Calculated properties

[rev-vdW-DF2//r²SCAN+rVV10] surface-chlorinated monoclinic HfO2(-111) (Cl coverage: 9.2 atoms/nm²), reaction Hf(C2H5)* + 3 Cl* → Hf vacancy + HfCl3(C2H5)(g) at a top Hf atom (originally bonded to 4 O and 3 Cl), simulation cell with a 1.31 nm² cross-section parallel to the surface (remark: not checked against measurements; includes the strain of a crowded layer; may include a rearrangement of the surface): desorption energy of the etching product = 1.26 eV
[rev-vdW-DF2//r²SCAN+rVV10] clean (0001)-oriented α-Al2O3 slab, reaction AlCl3(TMEDA)* + 3 H* (on O) → Al vacancy holding 3 H + AlCl3(TMEDA)(g) (TMEDA = tetramethylethylenediamine) at a top Al atom (originally bonded to 3 O), simulation cell with a 1.37 nm² cross-section parallel to the surface (remark: not checked against measurements; a state may be metastable): desorption energy of the etching product = 2.10 eV
[rev-vdW-DF2//r²SCAN+rVV10] α-AlF3(01-12) (CN = 5 site), reaction Al(C2H5)* + 2 F* → Al vacancy + AlF2(C2H5)(g) at a top Al atom (originally bonded to 5 F), simulation cell with a 1.92 nm² cross-section parallel to the surface (remark: not checked against measurements; a state may be metastable): desorption energy of the etching product = 3.99 eV
[HSE06-D3(BJ)//r²SCAN+rVV10] HfF4(100) slab, reaction HfH* + 3 F* → Hf vacancy + HfHF3(g) at a top Hf atom (originally bonded to 6 F), simulation cell with a 1.52 nm² cross-section parallel to the surface (remark: not checked against measurements): desorption energy of the etching product = 3.10 eV
[r²SCAN+rVV10] β-ZrF4(100), reaction Zr(NH2)2* + 2 F* → Zr vacancy + ZrF2(NH2)2(g) at a top Zr atom (originally bonded to 6 F), 1.54 nm² cell (remark: not checked against measurements; a state may be metastable): desorption energy of the etching product = 4.17 eV